[AFQMC] InSbSSe2 (space group P3m1): cohesive energy E_c = 3.204 eV atom⁻¹
[N12] Ag2HgSiO4 (space group I-42m): electronic DOS in a window of about ±0.2 eV centered on the Fermi energy = 0.234 states/eV per atom
[PET-MAD-S 1.6 (machine-learned potential)] AlCuBe₂S₄ (space group I4̄2m): bulk elastic modulus = 88 GPa
[PBEsol] NbTa₂HfC₄ (space group Pmm2), using the HfTa₂VC₄ cell parameters: dimensionless electron–phonon coupling λ_el-ph = 0.606, 300 K electron mean free path = 5.881 nm
[MS1] W2TaB2 (space group P4/mbm): E_f = -0.3 eV atom⁻¹
[TASK] ordered CaS₀.₅Se₀.₅ (space group P4̄m2): calculated lowest direct band-gap energy E_dir = 5.254 eV
[r²SCAN] K3Cu2AgC6 (space group C2/m): cell volume per atom = 23 A^3/atom
[PBEsol+D4] LaBaNO (space group R3m): cell volume per atom = 19 A^3/atom
[AM05] FeMnNb₄Ta₄ (space group Cmmm): calculated band gap = 0.0 eV
[HSEsol] magnesium tellurite molybdate (space group P312), using the MgMnTeO₆ cell parameters: calculated lowest direct band-gap energy E_dir = 1.352 eV
[r²SCAN] Pd₈CuCo (space group Cmmm): lowest ω_opt(Γ) (< 0 if imaginary) = 84.78 cm-1
[PBEsol] PtTiCaSrO₆ (space group I4̄) (remark: doubtful): effective mass of electrons = 0.43 mₑ
[PET-MAD-S 1.6 (machine-learned potential)] RaLi₄Sb₂ (space group R3̄m), -1% isotropic strain within the (0001) plane (remark: without LO-TO splitting): maximum zone-center phonon frequency (no LO-TO splitting) = 372 cm-1
[r²SCAN] Nb₂TaSi₆ (space group C222): E_f = -0.5 eV atom⁻¹
[r2SCAN+D3(BJ)-ATM] Ca₃SrTe₃S (space group Amm2): hole effective mass (harmonic mean over directions) = 0.419 mₑ, ω_max(Γ) of the simulation cell = 240.6 cm-1, excess enthalpy over a mechanical mixture of Cmmm SrCa₃S₄ and Cmmm SrCa₃Te₄ = 43.53 meV atom⁻¹
[LDA] Zn₄Cd₂S₃Se₃ (space group P3m1), -0.5% isotropic strain within the (101̄0) plane: cell volume per atom = 22 A^3/atom